- a-InGaZnO4 (cooling rate 3 K/ps), O atom (bonded to 1 In and 2 Ga; 3.24 Å from the defect) at an O vacancy (charge 0; the missing O was bonded to 1 In, 1 Ga and 2 Zn; nearest metals Zn at 1.4 Å, Zn at 1.7 Å, In at 2.3 Å, Ga at 2.7 Å and Ga at 3.1 Å): r²SCAN (remark: not checked against measurements; a learned potential made the glass; includes a lasting rearrangement of the glass; with the core hole its sign may differ) ΔEB(O 1s, initial state) with respect to the pristine-film O average 0.48 eV, ΔEB(O 1s, initial state) with respect to the same site in the defect-free cell 0.23 eV